formula; system; theory; remark; result
near-interface arsenic vacancy in the Al2O3/Ga-terminated GaAs(001) stack; 1.7 Å into the GaAs from interface 1, the upper cation-terminated (001) face of GaAs against Al2O3; HISS; "one site in one model; a metastable level in HSE06; the defect moves or rebonds away from this site; includes a wider rearrangement of the stack; a lower state of another sort isn't counted; the same calculation in HSE06 missed its lab check"; +1/0 trap level above the GaAs valence band edge 1.10 eV
H_i in the interface region of HfO2 on Ga-terminated GaAs(001); 2.5 Å into the GaAs from interface 2, the lower cation-terminated (001) face of GaAs against HfO2, bonded to 1 As at charge +1, bonded to 1 Ga at charge -1; HISS; "one site in one model; its depth differs with its charge; the same calculation in HSE06 missed its lab check"; +1/-1 trap level above the GaAs valence band edge 1.17 eV